{"formula": "4H-silicon carbide", "case": "B incorporated on the Si sublattice neighboring Mg incorporated on the Si sublattice, 4H polytype, charge -1, spin 1, on the quasi-cubic site of Si and the quasi-cubic site of Si, about C1 symmetry, nucleus: C with 3 Si at 1.85 to 1.86 Å and 1 Mg at 2.16 Å, 3.53 Å from the atom with the most spin", "xc": "HSE06 hybrid DFT", "remark": "the ground state is unsure", "smallest-magnitude principal value of the ¹³C hyperfine tensor [MHz]": -1.39, "intermediate-magnitude principal value of the ¹³C hyperfine tensor [MHz]": -2.74, "A(¹³C) principal value (largest in magnitude) [MHz]": 71.5, "core polarisation term of the ¹³C isotropic HFCC [MHz]": -28.9}
{"formula": "diamond (carbon)", "case": "Be at a substitutional site neighboring N at a substitutional site, charge +1, spin 1, about C3v symmetry, nucleus: C with 4 C at 1.54 to 1.55 Å, 2.43 Å from the atom with the most spin, mean of 6 alike", "xc": "HSE06 hybrid DFT", "smallest-magnitude principal value of the ¹³C hyperfine tensor [MHz]": 3.89, "intermediate-magnitude principal value of the ¹³C hyperfine tensor [MHz]": 4.18, "A(¹³C) principal value (largest in magnitude) [MHz]": 11.6, "core polarisation term of the ¹³C isotropic HFCC [MHz]": -2.65}